Simulation summary

Q: What does SCAN give for Th$_3$ScAs$_4$ (Pm$\bar{3}$m) (remark: doubtful)?
A: The enthalpy of mixing ΔH$_{mix}$ from the Fm$\bar{3}$m end members ThAs and ScAs is 67.80 meV per atom.

Task: estimate the LDA (VWN) result for ThSc$_3$As$_4$ (Pm$\bar{3}$m) (remark: doubtful: it includes the strain energy of another functional's geometry).
Answer: enthalpy of mixing ΔH$_{mix}$ from the Fm$\bar{3}$m end members ThAs and ScAs 104.9 meV per atom